V2SiO4 (Imma) by r²SCAN -> shear modulus 88 GPa, Young's modulus 229 GPa
Ti3BO (R-3m) by r²SCAN -> shear modulus 92 GPa, Young's modulus 237 GPa
B5C2 (Cc) by r²SCAN -> shear modulus 243 GPa, Young's modulus 554 GPa
indium vanadate (InVO4) (P-1) by r²SCAN -> shear modulus 40 GPa, Young's modulus 105 GPa